Formula; Case; Theory; Remark; Result
the reaction Me-amd* → CH3NC(CH3)NCH2* + H* on Al/Ru-terminated RuAl(110); Me-amd: N,N'-dimethylacetamidinate; optB88-vdW//rev-vdW-DF2; not checked against measurements; ΔEr (each adsorbed species calculated separately) -0.32 eV
the reaction RhO(CH2CHCH2)* → RhO* + CH2CHCH2* on Rh(100); -; optB88-vdW//rev-vdW-DF2; this method puts whole depositions too far uphill; ΔEr (each adsorbed species calculated separately) -0.02 eV
H-covered Ge(110) with one adatom bound to each topmost Ge; "etch step (*Ge)(*GeH)GeBr2 → the surface without it + GeBr2(g) (GeBr2 leaving; once the site has reacted with 1 HBr), simulation cell of 1.36 nm²"; rev-vdW-DF2//r2SCAN+rVV10; not checked against measurements; ΔE to the adsorbed products, before desorption -0.31 eV
the reaction H2O2* → OOH* + H* on Ir(111) precovered with 2.9 CH2CHCH2 per nm²; 1.03 nm² cell; rev-vdW-DF2; "not checked against measurements; an adsorbed state may be short-lived"; ΔEr (each adsorbed species calculated separately) -0.23 eV